First-principles data

indium gallium oxide (amorphous, 1 In per 2 Ga), O atom (bonded to 1 In and 2 Ga; 3.76 Å from the defect) at interstitial H (charge +1; as a hydroxyl; nearest metals Ga at 2.3 Å, In at 2.5 Å, In at 2.5 Å, Ga at 2.7 Å and Ga at 2.9 Å) | LAK on r2SCAN geometries (remark: such values missed their lab check; a learned potential made the glass) | C_Q(¹⁷O) 6.22 MHz
InGaZnO4 in the amorphous phase, O atom (bonded to 2 In and 1 Ga; 3.16 Å from the defect) at an O vacancy (charge +2; the missing O was bonded to 2 In, 1 Ga and 1 Zn; nearest metals In at 2.3 Å, In at 2.3 Å, Zn at 2.5 Å, Ga at 2.9 Å and Ga at 3.2 Å) | LAK on r2SCAN geometries (remark: such values missed their lab check; a learned potential made the glass) | C_Q(¹⁷O) 4.82 MHz